Calculated properties

Compound; Symmetry; Case; Theory; Remark; Result
rhombohedral ordered Ga0.5Al0.5O; R-3m; uniaxial [1-100] strain of +1.2%; HSE06; -; "E_strained − E_unstrained 1.529 meV atom⁻¹; uniaxial stress σ (positive in tension) 3.938 GPa"
trigonal ordered Ga0.75Al0.25As0.5Sb0.5; P3m1; (11-20) in-plane biaxial strain of -3%; r2SCAN; -; "E_strained − E_unstrained 19.63 meV atom⁻¹; ⟨σ∥⟩ (tension positive) -4.166 GPa"
Ag2ScInS4; I-4; +1.2% shear strain between [001] and [100]; PBEsol; -; "E_strained − E_unstrained 0.160 meV atom⁻¹; tangential stress 0.182 GPa"
inverse perovskite Sr3NSb; -; (001) in-plane biaxial strain of -2%; SevenNet-l3i5 (machine-learned potential); -; "E_strained − E_unstrained 7.225 meV atom⁻¹; ⟨σ∥⟩ (tension positive) -2.103 GPa"
cubic ordered Mg0.25Zn0.75S; P-43m; (001) in-plane biaxial strain of -4.5%; SCAN; -; "E_strained − E_unstrained 26.51 meV atom⁻¹; ⟨σ∥⟩ (tension positive) -4.644 GPa"
cubic Li3Tl; Fm-3m; (111) in-plane biaxial strain of -0.5%; PET-OMAD-S (machine-learned potential); -; "E_strained − E_unstrained 0.192 meV atom⁻¹; ⟨σ∥⟩ (tension positive) -0.334 GPa"
hexagonal Te2Se; P6_3mc; +3% strain along [1-100], no Poisson relaxation; r2SCAN+D3(BJ); -; "E_strained − E_unstrained 5.507 meV atom⁻¹; uniaxial stress σ (positive in tension) 1.896 GPa"
monoclinic ZrS3 (zirconium trisulfide); P2_1/m; uniaxial [100] strain of +2%; r2SCAN+D3(BJ); -; "E_strained − E_unstrained 2.544 meV atom⁻¹; uniaxial stress σ (positive in tension) 1.901 GPa"
trigonal YScAlN3; P3m1; uniaxial [1-100] strain of +0.8%; PBEsol; -; "E_strained − E_unstrained 0.587 meV atom⁻¹; uniaxial stress σ (positive in tension) 2.212 GPa"
rhombohedral BaPdCuGa; R3m; (0001) in-plane biaxial strain of -1.5%; rev-vdW-DF2; doubtful; E_strained − E_unstrained 4.833 meV atom⁻¹
monoclinic BaBiO3; C2/m; +2% biaxial strain in the (001) plane; r2SCAN; -; "E_strained − E_unstrained 7.482 meV atom⁻¹; ⟨σ∥⟩ (tension positive) 3.541 GPa"
tetragonal PbTiO3; P4mm; -3.6% uniaxial strain along [100], other dimensions held; r2SCAN; -; "E_strained − E_unstrained 14.41 meV atom⁻¹; uniaxial stress σ (positive in tension) -9.725 GPa"
rhombohedral BeZnS2; R3m; (0001) in-plane biaxial strain of -1.6%; MACE-MPA-0 (machine-learned potential); -; "E_strained − E_unstrained 4.651 meV atom⁻¹; ⟨σ∥⟩ (tension positive) -2.760 GPa"
orthorhombic ordered AlP0.75Sb0.25; Amm2; uniaxial [100] strain of -3.6%; r2SCAN; -; "E_strained − E_unstrained 11.86 meV atom⁻¹; uniaxial stress σ (positive in tension) -4.751 GPa"
tetragonal ordered YSc0.5In0.5N2; P4/mmm; (001) biaxial strain, ε∥ = +3%, ε⊥ = 0; vdW-DF3-opt1; -; "E_strained − E_unstrained 27.88 meV atom⁻¹; ⟨σ∥⟩ (tension positive) 10.51 GPa"
hexagonal Mg3BN3 (magnesium boron nitride); P6_3/mmc; (0001) in-plane biaxial strain of -1.5%; rVV10; -; "E_strained − E_unstrained 3.913 meV atom⁻¹; ⟨σ∥⟩ (tension positive) -3.402 GPa"
InAlBP3; Cm; +1.2% uniaxial strain along [010]; WC; -; "E_strained − E_unstrained 1.019 meV atom⁻¹; uniaxial stress σ (positive in tension) 1.581 GPa"
cubic AgSn2; Fm-3m; (111) biaxial strain, ε∥ = +1.6%, ε⊥ = 0; MS-B86bl; -; "E_strained − E_unstrained 4.316 meV atom⁻¹; ⟨σ∥⟩ (tension positive) 1.728 GPa"
orthorhombic K2PtSe2; Immm; under +1.5% shear between [100] and [010]; r2SCAN; -; "E_strained − E_unstrained 0.385 meV atom⁻¹; tangential stress 0.303 GPa"
tetragonal ordered BeS0.5Se0.5; P-4m2; (100) in-plane biaxial strain of -1%; PBEsol; -; "E_strained − E_unstrained 2.156 meV atom⁻¹; ⟨σ∥⟩ (tension positive) -2.020 GPa"
SrNbNO2; P4mm; +4.5% shear strain between [100] and [001]; r2SCAN+D3(BJ)-ATM; -; "E_strained − E_unstrained 6.507 meV atom⁻¹; tangential stress 3.357 GPa"
MoN2; P-6m2; +1.5% biaxial strain in the (0001) plane; MACE-MPA-0+D3(BJ) (machine-learned potential); -; "E_strained − E_unstrained 5.459 meV atom⁻¹; ⟨σ∥⟩ (tension positive) 5.742 GPa"
LuMoO4Br; P-1; -0.8% uniaxial strain along [001]; PBEsol; -; "E_strained − E_unstrained 0.325 meV atom⁻¹; uniaxial stress σ (positive in tension) -0.758 GPa"
rhombohedral ordered In0.2Al0.8As0.2Sb0.8; R3m; uniaxial [11-20] strain of -0.75%; CHGNet 0.3.0 (machine-learned potential); -; "E_strained − E_unstrained 0.082 meV atom⁻¹; uniaxial stress σ (positive in tension) -0.119 GPa"
cubic CaSiO3 perovskite; Pm-3m; +2% uniaxial strain along [001]; rigid-ion Morse (force field); -; "E_strained − E_unstrained 1.630 meV atom⁻¹; uniaxial stress σ (positive in tension) 2.678 GPa"
monoclinic ordered FeAl1.5Ga0.5; C2; (001) biaxial strain, ε∥ = +1%, ε⊥ = 0; CHGNet 0.3.0 (machine-learned potential); -; "E_strained − E_unstrained 2.004 meV atom⁻¹; ⟨σ∥⟩ (tension positive) 2.274 GPa"
monoclinic NaLiCdO2; C2/m; (001) in-plane biaxial strain of +0.75%; r2SCAN; -; "E_strained − E_unstrained 0.594 meV atom⁻¹; ⟨σ∥⟩ (tension positive) 0.968 GPa"
Cu2ZnGeTe3S; Cm; +3.6% uniaxial strain along [010], other dimensions held; PET-OMAD-S (machine-learned potential); -; "E_strained − E_unstrained 9.163 meV atom⁻¹; uniaxial stress σ (positive in tension) 3.216 GPa"
rock-salt titanium nitride; Fm-3m; (111) in-plane biaxial strain of -1%; PET-MAD-S 1.6 (machine-learned potential); -; "E_strained − E_unstrained 2.643 meV atom⁻¹; ⟨σ∥⟩ (tension positive) -4.473 GPa"
orthorhombic ordered Sn0.25Si0.75; Cmcm; (100) in-plane biaxial strain of -0.75%; GFN1-xTB (tight binding); -; "E_strained − E_unstrained 1.003 meV atom⁻¹; ⟨σ∥⟩ (tension positive) -0.796 GPa"
hexagonal Al5C3N; P6_3mc; (10-10) in-plane biaxial strain of -3%; PET-MAD-S 1.6 (machine-learned potential); -; "E_strained − E_unstrained 23.40 meV atom⁻¹; ⟨σ∥⟩ (tension positive) -11.49 GPa"
rhombohedral ordered In0.25Al0.75P0.25Sb0.75; R3m; uniaxial [11-20] strain of -3%; PBEsol; -; "E_strained − E_unstrained 6.610 meV atom⁻¹; uniaxial stress σ (positive in tension) -2.536 GPa"